{"compound": "reaction MoCp(CO)2(NO)* + O* → MoCp(CO)(NO)* + CO2* on Mo(111)", "method": "RPBE//rev-vdW-DF2", "remark": "this method puts whole depositions too far uphill", "ΔE of reaction with adsorbates at infinite separation [eV]": -0.34}
{"compound": "amorphous In-Ga-Zn-O (In:Ga:Zn = 1:3:2)", "system": "O atom (bonded to 2 In and 1 Ga at 1.81 to 2.24 Å), quenched sample no. 4, free of defects", "method": "r²SCAN", "remark": "such values missed their lab check; a learned potential made the glass", "oxygen-17 quadrupolar coupling C_Q [MHz]": 4.55, "asymmetry parameter η of the electric field gradient tensor": 0.54}
{"compound": "monoclinic (P21/c) Hf0.5Zr0.5O2 with Sc on 6.25% of the cation sites, compensating vacancies on 1.56% of the O sites and uncompensated vacancies on 1.56% of the O sites", "system": "stress-free, one quasi-random Hf15Zr15Sc2O62 cell", "method": "r2SCAN+rVV10", "ECN(O)": 3.4, "average bond length of O [Å]": 2.130}
{"compound": "CoBr2⁺ formation from gas-phase CoBr3 (e⁻ + CoBr3 → CoBr2⁺ + Br + 2e⁻)", "method": "PBE0-D3(BJ)//ωB97X-D3(BJ)", "remark": "not checked against measurements; a ground state's spin is unsure", "thermodynamic threshold energy at 0 K [eV]": 11.44}
{"compound": "oxygen-transfer redox reaction MoOF4(g) + CO(g) → MoF4(g) + CO2(g)", "method": "r2SCAN-D4//ωB97X-D3(BJ)", "remark": "the same calculation in ωB97M-V missed its lab check on activation energies", "transition-state enthalpy relative to the separated reactants at 298 K for the triplet pathway [kJ mol⁻¹]": 294.9}
{"compound": "underdense amorphous InGaZnO4 of density 5.24 g/cm³", "system": "O atom (bonded to 2 In and 1 Zn; 3.50 Å from the defect) at interstitial H (charge +1; as a hydroxyl; nearest metals Ga at 2.3 Å, Zn at 2.6 Å, Zn at 2.8 Å, Ga at 3.3 Å and In at 3.5 Å)", "method": "r²SCAN", "remark": "such values missed their lab check; a learned potential made the glass", "oxygen-17 quadrupolar coupling C_Q [MHz]": 5.09, "asymmetry parameter η of the electric field gradient tensor": 0.28}
{"compound": "beta-silicon nitride", "system": "Vac_N-P_Si, charge +1, spin 1/2, on the N site with 3 Si at a mean 1.74 Å, about C1 symmetry, nucleus: N with 3 Si at 1.72 to 1.74 Å, 4.48 Å from the atom with the most spin", "method": "DD-PBE0 on HSE06 geometries", "remark": "this charge is never the stable one", "isotropic part of the nitrogen-14 hyperfine tensor [MHz]": 14.0, "¹⁴N anisotropic hyperfine constant b (A∥ = a + 2b) [MHz]": 3.24, "e²Qq/h (¹⁴N) [MHz]": -2.14, "Voronoi spin population of the atom [electrons]": 0.062}
{"compound": "chlorine-covered germanium (001) 2×1 surface", "system": "reaction GeH4(g) + Cl* → H* + GeH3Cl(g) (exchange with a surface group; the two bonds swap partners) at a surface Ge atom, surface supercell of 2.56 nm²", "method": "transition-state theory on RPBE//r2SCAN+rVV10", "remark": "not checked against measurements", "log10 of the reaction rate per free site in s⁻¹ from the gas at 1 Torr and 300 °C": -13.9, "log10 of the reaction rate per free site in s⁻¹ from the gas at 1 Torr and 400 °C": -11.4, "log10 of the reaction rate per free site in s⁻¹ from the gas at 1 Torr and 500 °C": -9.5}
{"compound": "LaNi4Si", "space_group": "Cmmm", "system": "r2SCAN structure, axes c < a < b", "method": "r²SCAN", "⟨vF⟩ [×10⁵ m/s]": 3.82}
{"compound": "amorphous SiC:H with a hydrogen content of 42 at.% (simulation cell Si40C44H60)", "system": "reaction Si-CH3 + NH3 → Si-NH2 + CH4 of one molecule with one Si-CH3 bond, attack at Si in 4-fold C coordination, breaking a typical 1.88 Å bond to C, which has 3 H and 1 Si nearest neighbors and bond angles of 106°, 108° and 120° with that bond", "method": "r2SCAN+rVV10", "remark": "not checked against measurements; the glass is a bond-switching model", "encounter complex energy relative to the infinitely separated molecule and glass [eV]": -0.04}
{"compound": "Si(110) surface with each topmost Si atom bonded to one H atom", "system": "etch step (*Si)(*SiH)2SiF + H2O(g) → (*Si)(*SiH)SiF(OH) + *SiH2 (H2O breaking the Si-Si chain bond), in-plane cell area of 1.25 nm²", "method": "r2SCAN+rVV10", "remark": "not checked against measurements", "binding energy of the reactant to the surface (negative if bound) [eV]": -0.23, "product energy relative to the separated reactants [eV]": -0.04}
{"compound": "Rh", "space_group": "Fm-3m", "system": "O-O pair (interstitial O), 108-site supercell", "method": "r²SCAN", "O–O distance in the lowest-energy configuration found [Å]": 3.21}
{"compound": "AlN (wurtzite), Lu content 16.7% of cation sites", "system": "stress-free, single Al40Lu8N48 special quasirandom structure, collective polarization reversal through the hexagonal-BN-like intermediate", "method": "r2SCAN+rVV10", "volume per cation site (TS) [Å³]": 21.36, "(c/a)_TS": 1.274, "calculated band gap (at the transition state) [eV]": 2.75}
{"compound": "a 5-atom Ir cluster on bare β-Mo2N(001)", "method": "GGA-PBEsol", "remark": "the same calculation in r2SCAN+rVV10 missed its lab check; reactions weren't searched for, so a lower one may exist", "energy of the surface-bond-breaking configuration relative to the lowest-energy intact configuration [eV]": -1.61}
{"compound": "a free-standing (101) film of 8 cation layers cut from polar orthorhombic (Pca21) HfO2", "system": "polar axis c, with 1 × (O added as a peroxide) on each face per 36 Å² cell", "method": "one-shot HSE06 on r2SCAN+rVV10 orbitals and geometries", "remark": "this method missed its lab check; it may have no barrier to the lower form; only metastable; the k-mesh can miss a band edge", "depth of the bulk valence band maximum below the vacuum level of the positive polar face [eV]": 7.64, "bulk-referenced IP on the negative side of the polarization [eV]": 9.80}
{"compound": "imidazole adsorbed on hydroxylated α-Al2O3(0001), with 15.3 bridging OH per nm²", "system": "molecular adsorption, coverage 0.73 nm⁻²", "method": "r2SCAN+rVV10", "surface deformation energy [eV]": 0.07, "adsorbate deformation energy [eV]": 0.04, "adsorbate-surface interaction energy E_int at the adsorbed geometry [eV]": -0.80, "ΔEc,nl on adsorption (nonlocal dispersion term) [eV]": -0.28}
{"compound": "interstitial H near the interface of amorphous SiO2 on amorphous InGaZnO4", "system": "5.7 Å into the amorphous SiO2 from interface 1, bonded to 1 O at charge +1, bonded to 1 Si at charge -1", "method": "HISS", "remark": "one site in one model; one charge is only metastable; its depth differs with its charge; the same calculation in HSE06 missed its lab check", "Fermi level above the amorphous InGaZnO4 VBM at which charge states +1 and 0 have equal formation energy [eV]": 5.26}
{"compound": "removal of one neutral NCO fragment from the free In(NCO)2⁻ ion to leave In(NCO)⁻", "method": "ωB97M-V//ωB97X-D3(BJ)", "remark": "not checked against measurements", "D(0 K) [eV]": 4.63}
{"compound": "vacancy-compensated Cr-doped Pca2₁ HfO2, Cr on 6.25% of cation sites and vacancies on 1.56% of O sites", "system": "zero stress, one Hf30Cr2O63 special quasirandom structure (SQS)", "method": "r²SCAN", "remark": "not checked against measurements", "a lattice parameter [Å]": 5.240, "b-axis lattice constant [Å]": 5.023, "cell length c [Å]": 5.044}
{"compound": "defective α-AlF3(01-12) surface with one AlF3 added as an ad-unit", "system": "reaction Al* + 3 F* + 2 HCl(g) → AlFCl2(g) + 2 HF(g) at the added Al atom (originally bonded to 5 F), cell area 1.92 nm²", "method": "rev-vdW-DF2//r2SCAN+rVV10", "remark": "r2SCAN+rVV10 missed its lab check on which materials etch", "energy change of the overall reaction per etched atom [eV]": 3.33}
{"compound": "the gas-phase reaction Si(CH3)3(NHSi(CH3)3) + SiF(OSiH3)3 → SiF(CH3)3 + Si(CH3)3(NHSi(OSiH3)3)", "system": "second reactant: a molecular model of a fluoride; surface modeled: silica", "method": "PBE0-D3(BJ)//ωB97X-D3(BJ)", "remark": "not checked against measurements; part of the path wasn't followed, so the barrier may be higher", "298 K activation enthalpy for the singlet channel measured from the separated-reactant asymptote [kJ mol⁻¹]": 89.6}
{"compound": "HCl adsorbed on fluorinated anatase TiO2(001), with 4.7 terminal F per nm²", "system": "coverage 0.78 per nm², intact", "method": "r2SCAN+rVV10", "remark": "not checked against measurements; the real surface's reconstruction is left out", "E_slab+ads − E_slab − E_ads,free [eV]": -0.47}
{"compound": "clean (110) surface of RuAl", "system": "surface Al atom (bonded to 6 Ru and 3 Al, and to Zn of the adsorbate; 0.1 Å below the adsorbate-free surface's top heavy atom; one of 2 alike) beside intact adsorbed ZnEt2, adsorbed at an areal density of 1.00/nm²", "method": "r2SCAN+rVV10", "remark": "at best metastable, as a reacted form is lower", "shortest Al–Ru bond [Å]": 2.44, "max. Al-Ru bond distance [Å]": 2.60, "minimum bond distance r_min(Al–Al) [Å]": 2.84, "max. Al-Al bond distance [Å]": 2.88, "Al–Zn bond length to the adsorbate [Å]": 2.57}
{"compound": "wurtzite ZnO doped with Si (4.17% of cation sites), charge-compensated by cation vacancies (4.17% of cation sites)", "system": "zero stress, one Zn44Si2O48 special quasirandom structure (SQS)", "method": "r²SCAN", "remark": "not checked against measurements", "a lattice parameter [Å]": 3.225, "cell length c [Å]": 5.195}
{"compound": "single Cu adatom on Ru(0001) with 0.25 ML Ta substituted into the top layer", "method": "RPBE", "remark": "not checked against measurements; the added element's arrangement is assumed", "Ea for hopping along the fast-diffusion direction [eV]": 0.272}
{"compound": "Sn/graphene (single adatom)", "method": "r2SCAN+rVV10", "shortest interatomic distance to C at the equilibrium adsorption site (lowest in energy) [Å]": 2.78, "vertical adatom height in the most favourable adsorption site, referenced to the clean surface's outermost atom [Å]": 2.84, "Bader charge at the lowest-energy site [e]": 0.12, "magnitude of the Hirshfeld atomic spin population N↑ − N↓ of the adatom at the minimum-energy site [Bohr magnetons]": 1.62}
{"compound": "ordered In0.125Al0.875N", "space_group": "Cm", "system": "P_Al, ordered-alloy cell, site 2a, N coordination number 4, mean interatomic distance to these N atoms 1.91 Å", "method": "DD-RSH-CAM", "transition level ε(0/+2) measured from the VBM [eV]": 4.11, "transition level ε(0/+2) measured down from the CBM [eV]": 1.12}
{"compound": "gas-phase reaction Zr(SiH3)4 → Zr(SiH3)3 + SiH3", "method": "a collision-limit estimate on CCSD(T)//PBE0-D3(BJ)", "remark": "not checked against measurements", "common logarithm of an upper bound on the high-pressure-limit rate constant in s⁻¹ at 200 °C": -7.5, "common logarithm of an upper bound on the high-pressure-limit rate constant in s⁻¹ at 300 °C": -3.1, "common logarithm of an upper bound on the high-pressure-limit rate constant in s⁻¹ at 400 °C": 0.0}
{"compound": "gas-phase dissociation Sn(O2CH)2⁻ (rearranged) → Sn(O2CH) + O2CH⁻", "method": "ωB97M-V//ωB97X-D3(BJ)", "remark": "not checked against measurements", "D(0 K) [eV]": 1.77}
{"compound": "a Si dangling bond (backed by three N) near the interface of Si3N4 on the polar faces of Al0.25Ga0.75N", "system": "5.1 Å into the amorphous Si3N4 from interface 2, the N face, (000-1), of Al0.25Ga0.75N against Si3N4, total charge 0, reaction: Si-H + H′2 → Si-H′ + HH′", "method": "r2SCAN+rVV10 + transition-state theory with a kT/h prefactor", "remark": "one path at one site in one model; the products have a lower arrangement; not checked against measurements", "log10 of the ZPE-corrected reverse rate constant in s⁻¹ at 125 °C": 7.1, "log10 of the ZPE-corrected reverse rate constant in s⁻¹ at 400 °C": 9.7}
{"compound": "amorphous In-Ga-Zn-O (In:Ga:Zn = 2:2:1)", "system": "Ga atom (bonded to 5 O; 3.50 Å from the defect) at interstitial H (charge -1; as H on metal; nearest metals In at 1.9 Å, In at 2.0 Å, Zn at 2.5 Å, Ga at 2.7 Å and Zn at 3.1 Å)", "method": "LAK on r2SCAN geometries", "remark": "such values missed their lab check; a learned potential made the glass; usually not the lowest form at this charge; includes a lasting rearrangement of the glass; the sign means little, as η is near 1", "⁷¹Ga quadrupolar coupling constant C_Q [MHz]": 13.5}
{"compound": "decomposition of chemisorbed or physisorbed Al(CH3)2Cl to surface-bound Al(CH3)2 and Cl on Al/Co-terminated CoAl(110)", "method": "harmonic transition-state theory on RPBE//rev-vdW-DF2", "remark": "it probably has a faster way to split; no saddle was found on the path", "log10 of the site-normalized backward rate constant in s⁻¹ at unit coverages, 300 °C": 10.9, "common logarithm of the reaction probability per molecule striking the surface from the gas at 300 °C": -0.3}